Simulation summary

clean Ru(0001) surface, band of the rock of CH3 bonded to C (mixed with the skeletal bend at C bonded to two C and O; the higher in wavenumber of 2 such; 8 modes per cell) at the reacting site after the step Cu(acac)2 → Cu(acac)* + acac*, A_cell = 1.0 nm²; r2SCAN+rVV10 (remark: the product may have lower forms); band composition (share of the assigned motion): 63 %
amorphous InGaZnO4 with 6.9 OH/nm², band of the Ga-O stretch of O bonded to Ga, In and Zn (mixed with the Zn-O stretch of O bonded to two Ga and two Zn; one mode per cell) at the reacting site before the step O-H* + O-ZnEt* → (O)2Zn* + C2H6 (earlier: ZnEt2 binds at O-H and loses Et as C2H6), A_cell = 1.2 nm²; r2SCAN+rVV10 (remark: one small patch, and a learned potential made the glass; less sure, as it couples to atoms that were held); band composition (share of the assigned motion): 31 %